DFT results

Calculations on orthorhombic Sc2Mg3Zr2 (Cmmm) with r2SCAN meta-GGA yield a hyperbolic spectral bandwidth Δ(ħω) of 0.00 eV and a mean imaginary part of the interband dielectric function from 800 to 2500 nm of 52.